First-principles data

When N on O's site next to Zr on La's site in hexagonal La2O3 (space group P-3m1) (charge +3, spin 1/2, on the O site with 4 La at a mean 2.39 Å, about C1 symmetry, nucleus: La with 6 O at 2.33 to 2.74 Å and 1 N at 2.57 Å, 2.57 Å from the atom with the most spin) is calculated with PBEsol on HSE06 geometries (remark: the isotropic part lacks core polarization), the ¹³⁹La isotropic hyperfine coupling constant is -7.89 MHz and the anisotropic ¹³⁹La hyperfine coupling constant b (A∥ = a + 2b) is 1.64 MHz. When gaseous IrH(PF3)4 (name: hydridotetrakis(trifluorophosphine)iridium) is calculated with G0W0@ωB97X-D3(BJ)//ωB97X-D3(BJ) (remark: not checked against measurements), the ionization energy of occupied level 1, counted from the highest, degenerate levels grouped is 9.3 eV, the ionization energy of occupied level 2, counted from the highest, degenerate levels grouped is 11.4 eV, the ionization energy of occupied level 3, counted from the highest, degenerate levels grouped is 12.0 eV, the ionization energy of occupied level 4, counted from the highest, degenerate levels grouped is 14.1 eV, the ionization energy of occupied level 5, counted from the highest, degenerate levels grouped is 14.9 eV and the ionization energy of occupied level 6, counted from the highest, degenerate levels grouped is 16.0 eV. When F migration by the interstitial mechanism in TiB2 (space group P6/mmm) (at the highest saddle for diffusion in three dimensions, F next to 2 B) is calculated with r2SCAN (remark: rough, from a coarse k-mesh), the relaxation volume is 14.8 Å3. When gaseous Sc(NHMe)3 (name: tris(methylamido)scandium) is calculated with binary-encounter-Bethe (BEB) theory on Hartree-Fock orbitals with an ωB97M-V threshold (remark: not checked against measurements), the electron-impact TICS at 70 eV is 19.6 Å², the electron-impact TICS at 100 eV is 19.1 Å², the electron-impact TICS at 200 eV is 15.3 Å², the electron-impact TICS at 500 eV is 9.04 Å² and the electron-impact TICS at 1000 eV is 5.49 Å².